First-principles data

Sc7Te (Cmcm, #63), chlorine incorporated on the tellurium sublattice (ClTe), 1 in 4
functional: r2SCAN meta-GGA
density of states within about 0.4 eV of the Fermi level: 1.183 states/eV per atom